DFT results

| Compound | Symmetry | Functional | Result | experimental value |
|---|---|---|---|---|
| RbAlS2 | P42/m | DFT (PBEsol) | Poisson's ratio (Hill) 0.286; speed of sound (longitudinal, polycrystalline) 2.879 km s⁻¹; polycrystalline shear wave velocity 1.576 km s⁻¹; θ_D from elastic constants 157.1 K | - |
| Zn3CuO | Pm-3m | DFT (PBEsol) | Poisson's ratio (Hill) 0.413; speed of sound (longitudinal, polycrystalline) 4.390 km s⁻¹; polycrystalline shear wave velocity 1.687 km s⁻¹; θ_D from elastic constants 239.7 K | - |
| B1 beryllium oxide | - | DFT (PBEsol) | Poisson's ratio (Hill) 0.232 | BeO (P63mc): Poisson's ratio 0.26 (ceramic) |
| cubic CrHf2Pd | Fm-3m, #225 | r2SCAN meta-GGA | Poisson's ratio (Hill) 0.333; speed of sound (longitudinal, polycrystalline) 4.427 km s⁻¹; polycrystalline shear wave velocity 2.216 km s⁻¹; θ_D from elastic constants 288.1 K | - |